Computed values

Within DFT (r2SCAN), SrZnOS (Cmc21) is found to have a dE_g/dP of 57.4 meV/GPa, a calculated dE_g/d ln V of -3.75 eV, a calculated V(∂E_g^dir/∂V) of -3.75 eV and a K of 65.4 GPa.
Within DFT (r2SCAN), SrHg2 (Imma) is found to have a λ at the reflectance dip of 420 nm and a R at the reflectance dip of 37 %.